Calculated properties

orthorhombic Mn2Ba2O5 (space group Pbam)
functional: r²SCAN+U
highest mode slope: 6.6 cm-1/GPa
highest mode Gruneisen parameter: 1.26
least Gruneisen parameter of modes from 50 cm-1: 0.6
bulk modulus: 117 GPa

orthorhombic KF·2H2O (space group Pmc2_1)
functional: r²SCAN+rVV10
highest mode slope: 4.6 cm-1/GPa
highest mode Gruneisen parameter: 0.03
least Gruneisen parameter of modes from 50 cm-1: -1.1
bulk modulus: 26 GPa

2H-WSe2 (space group P63/mmc)
functional: r²SCAN+rVV10
highest mode slope: 2.2 cm-1/GPa
highest mode Gruneisen parameter: 0.28
least Gruneisen parameter of modes from 50 cm-1: 0.16
bulk modulus: 39 GPa
observed: bulk modulus = 72 GPa

VO3 (space group C2/m)
functional: r²SCAN+rVV10
highest mode slope: -1.6 cm-1/GPa
highest mode Gruneisen parameter: -0.01
bulk modulus: 12 GPa